First-principles data

electron-impact cracking of SiCl(NH$_{2}$)$_{3}$ gas to Si(NH$_{2}$)$_{3}$⁺ + Cl + 2e⁻
functional: r²SCAN-D4//ωB97X-D3(BJ)
remark: not checked against measurements
thermochemical threshold energy at 0 K: 10.45 eV

the reaction Ru(chd)(CO)3* → Ru(cyclo[CH2CHCHCHCHCH])(CO)3* + H* on Ru(10-11), chd: 1,3-cyclohexadiene
functional: RPBE//rev-vdW-DF2
remark: this method puts whole depositions too far uphill
reaction energy (each species adsorbed separately): -0.36 eV

one added water molecule (whole or as two hydroxyls) in amorphous InGaZnO4 of low density (5.24 g/cm³)
functional: r²SCAN
remark: a learned potential made the glass; not checked against measurements, and a related check on crystals missed
standard deviation over sites beside voids of the energy as two hydroxyls less that as the whole molecule: 0.15 eV

c-elemental silicon, Nb$_{\mathrm{Si}}$ defect, charge +1, Nb relaxed off the site, no free-carrier scattering, 1e20 defects/cm³
functional: HSE06 (partly with r²SCAN force constants) + T-matrix and Boltzmann transport
remark: the same calculation in r2SCAN missed its lab check on dopants that give free carriers; from a small supercell, whose images affect the defect strongly
mean phonon-defect scattering rate (1 THz): 0.34 ns⁻¹
mean phonon-defect scattering rate (1.5 THz): 2.2 ns⁻¹
mean phonon-defect scattering rate (2 THz): 10 ns⁻¹
mean phonon-defect scattering rate (3 THz): 280 ns⁻¹
mean phonon-defect scattering rate (4 THz): 200 ns⁻¹
mean phonon-defect scattering rate (6 THz): 150 ns⁻¹